Q: What does vdW-DF give for FePtNi2 (Pmm2)?
A: The formation energy is -0.15 eV/atom.

Q: What does PBE+U give for Co9EuSi4 (I4/mcm, No. 140)?
A: The formation energy is -0.41 eV/atom.

Q: What does DFT (PBEsol) give for PbRu4Si3 (R3, No. 146)?
A: The formation energy is -0.26 eV/atom.

Q: What does DFT (PBEsol) give for Hf4N5W (I4/mmm, No. 139) (remark: doubtful: it includes the strain energy of another functional's geometry)?
A: The formation energy is -1.56 eV/atom.

Task: estimate the DFT (PBEsol) result for LiNaSe4V2 (P2/m, No. 10).
Answer: formation energy -0.86 eV/atom

Q: What does rVV10 give for PtMo3Te8 (Pmm2)?
A: The formation energy is -0.10 eV/atom.

Task: estimate the DFT (r2SCAN) result for GeTe4Zr (Cmc2_1, No. 36) (remark: doubtful: it includes the strain energy of another functional's geometry).
Answer: formation energy -0.57 eV/atom

Task: estimate the DFT (PBE) result for NbZn2 (Fd-3m, No. 227).
Answer: formation energy -0.16 eV/atom

Task: estimate the DFT (PBE) result for C2SiTa (P-4m2, No. 115).
Answer: formation energy 0.17 eV/atom

Task: estimate the DFT (PBE) result for Bi4Sn (I4/mmm, No. 139).
Answer: formation energy 0.12 eV/atom

Q: What does MACE-MPA-0 (machine-learned potential) give for Ni4Si4TiZr (Cmmm, No. 65)?
A: The formation energy is -0.75 eV/atom.

Q: What does PBE+rVV10L give for BrCsFTl (P4mm, No. 99) (remark: doubtful: it includes the strain energy of another functional's geometry)?
A: The formation energy is -1.79 eV/atom.